First-principles data

TlPbAs3S6 (Fdd2, no. 43)
functional: r2SCAN+SOC
valence-band spin splitting: 6 meV
α (VB spin splitting): 0.10 eV Å
CB spin splitting: 31 meV

HfZr2S6 (C2/m, no. 12)
functional: r2SCAN+SOC
valence-band spin splitting: 0.00 meV
α (VB spin splitting): 0.00 eV Å
CB spin splitting: 0.00 meV
linear spin-splitting coefficient of the conduction band: 0.00 eV Å

Zn2Ge3O8 (P4_332, no. 212)
functional: r2SCAN+SOC
valence-band spin splitting: 0.00 meV
CB spin splitting: 0.00 meV

TlLaGeS4 (P2_1/m, no. 11)
functional: r2SCAN+SOC
valence-band spin splitting: 0.00 meV
α (VB spin splitting): 0.00 eV Å
CB spin splitting: 0.00 meV
linear spin-splitting coefficient of the conduction band: 0.00 eV Å